- V2MoRu [Fm-3m]: optB86b-vdW formation enthalpy -0.27 eV per atom
- rhombohedral V$_4$Pt [R$\bar{3}$m, #166]: r2SCAN a 4.231 angstrom, c 13.03 angstrom, theoretical density 9.835 g cm⁻³, average nearest-neighbor distance ⟨d$_{NN}$⟩ 2.515 angstrom